AuCu3-type ScPd3(111) surface, 4.6 Å thick film by PBE → density of states within about 0.2 eV of the Fermi level 0.622 states/eV per atom
FeNiB, (010) film, thickness ≈ 8 Å, indexed as {100} in the underlying tetragonal cell, Co substituted for the outermost Fe by PBEsol → density of states within about 0.2 eV of the Fermi level 0.826 states/eV per atom, spin polarisation near the Fermi level -42.93 %, largest spin moment on one atom 1.889 μB
CuAu-type NaBi(110) surface, 7.3 Å thick film by optB88-vdW → density of states within about 0.2 eV of the Fermi level 0.908 states/eV per atom
orthorhombic MgAl2(010) surface in Cmmm, 6.3 Å thick film by PBE → density of states within about 0.2 eV of the Fermi level 0.646 states/eV per atom